We ran transition-state theory on RPBE with PBEsol's prefactor on isolated Mn(ads) at step B (triangular microfacet) of Hf(0001) (remark: the same calculation in r2SCAN+rVV10 missed its lab check on barriers; functionals disagree on its spin) and found that its rate constant k(25 °C) per path for descent of the step by hopping is 0.0033 s⁻¹, its rate constant k(100 °C) per path for descent of the step by hopping is 3.2 s⁻¹, its rate constant k(250 °C) per path for descent of the step by hopping is 7800 s⁻¹ and its rate constant k(400 °C) per path for descent of the step by hopping is 590000 s⁻¹.

When Al(CH3)2 adsorbed on Al-terminated RuAl(100) precovered with 13.0 F per nm² (1.07 nm² cell) is calculated with rev-vdW-DF2 (remark: the surface itself rearranges), the Al–C bond distance in the adsorbate is 1.94 Å and the C–H bond distance in the adsorbate is 1.10 Å.

When a near-interface Si dangling bond with two C and one N back-bonds at nitrided SiO2 on 4H-SiC(11-20) (0.6 Å into the 4H-SiC from interface 1, total charge 0, reaction: Si• + H2O → Si-OH + H) is calculated with RPBE + transition-state theory with a kT/h prefactor (remark: one path at one site in one model; the bonds that change differ from those named; not checked against measurements), the log10 of the backward rate constant in s⁻¹, including ZPE correction, at 125 °C is 5.2 and the log10 of the backward rate constant in s⁻¹, including ZPE correction, at 400 °C is 8.6.

We ran hybrid DFT (HSE06) on interstitial hydrogen near the interface between amorphous La2O3 and the underlying amorphous SiO2 (on the a-La2O3 side, 4.0 Å from interface 1, bonds: 1 O at charge +2, 2 La at charge -1) (remark: one site in one model; its depth differs with its charge) and found that its spin-only total magnetic moment of the supercell, charge state -1 is 0.00 Bohr magnetons, its shortest interatomic distance from the H atom to a bonded neighbour, La, charge state -1 is 2.537 Å and its IAO partial charge on H (charge state -1) is -0.33 e.

We ran optB88-vdW//rev-vdW-DF2 on the reaction Ir(MeCp)(cod)* → Ir(cyclo[C(CH2)CHCHCHCH])(cod)* + H* on Ir(211) precovered with 5.5 H per nm² (1.82 nm² cell, cod: 1,5-cyclooctadiene) (remark: the same calculation in rev-vdW-DF2 missed its lab check on clean surfaces' barriers; the barrier may be far too high, as the path may not begin at the reactant's lowest pose; any barrier to entering the layer is left out) and found that its transition-state energy referenced to the vapor-phase reactant is -2.04 eV.

When a metal with a share of the trapped electrons at an O vacancy holding one H (charge -1; with two electrons trapped on metals) in In-Ga-Zn oxide (amorphous, 3:1:2 metal atomic ratio) is calculated with HSE06 on r2SCAN geometries (remark: such values missed their lab check; a learned potential made the glass; most sites may ionize in a larger cell; some sites aren't minima in HSE06; most sites are probably less stable than at charge +1), the average magnitude of C_Q(⁷¹Ga) over 6 such Ga sites is 18.3 MHz, the absolute ⁷¹Ga C_Q (lowest of 6 sites where that metal is Ga) is 13.2 MHz, the ⁷¹Ga QCC magnitude (C_Q), max. of 6 sites where the metal is Ga is 23.2 MHz and the std. dev. (1σ) of abs(C_Q) for ⁷¹Ga over 6 sites where the atom is Ga is 3.3 MHz.

When reacted AlCl3 (split into AlCl2 (on F and O) and Cl (on Zn)) on fluorinated wurtzite ZnO(10-10), with 11.9 F per nm² (coverage 0.75 per nm²) is calculated with r2SCAN on r2SCAN+rVV10 geometries (remark: the surface is metastable, as it has a lower form; other products may be lower), the ΔE_vac relative to the adsorbate-free surface is 0.06 eV.

When the H(i)-Ta(Hf) complex in ordered Hf0.5Zr0.5O2 [Pc] (polar orthorhombic phase, Hf and Zr in alternate (001) planes, charge -2, atom: Ta with 1 H at 1.79 Å and 6 O at 2.07 to 2.27 Å, part of the defect) is calculated with DFT (r2SCAN), the ground-state Bader charge of Ta is 2.17 e.

When the ligand transfer Cl* + HCOOH → HCOO* + HCl, which hands HCOO to the added Co atom (originally bonded to 4 Cl) on CoCl2(10-14) with a single CoCl2 unit added (in-plane supercell area: 1.49 nm2) is calculated with rev-vdW-DF2//r2SCAN+rVV10 (remark: r2SCAN+rVV10 missed its lab check on barriers; a lower path may exist; the saddle may be that of another motion), the energy barrier from the adsorbed state is 1.07 eV, the saddle-point energy relative to the separated reactants is -0.04 eV, the ETS − E_intermediate for the reverse step is 0.43 eV and the overall barrier height with desorption, max(Ej − Ei) for state j after state i is 1.28 eV.

We ran PBEsol on HSE06 geometries on the N(O)-B(Si) complex in disilicon dinitride oxide [Cmc21] (charge +1, spin 1/2, about C1 symmetry, nucleus: B with 3 N at 1.47 to 1.48 Å, part of the defect, 3.42 Å from the atom with the most spin) and found that its ¹¹B isotropic HFCC is -0.05 MHz, its axial part b of the boron-11 hyperfine tensor (where A∥ = a + 2b) is 0.49 MHz, its ¹¹B quadrupolar coupling constant CQ is 3.00 MHz and its local spin population from Voronoi analysis is 0.000 electrons.

We ran DFT (r2SCAN) on an O atom (bonded to 2 In and 1 Ga at 1.86 to 2.17 Å) in a-InGaO (In:Ga = 2:1) (defect-free, melt-quenched sample 3) (remark: such values missed their lab check; a learned potential made the glass) and found that its electric quadrupole coupling constant C_Q of the O-17 nucleus is -4.41 MHz and its quadrupole asymmetry parameter η is 0.84.

We ran binary-encounter-Bethe (BEB) theory on Hartree-Fock orbitals with an ωB97M-V threshold on gaseous AlH2Et (name: ethyldihydridoaluminium) (remark: this method missed its lab check) and found that its maximum total EI cross section is 9.69 Å².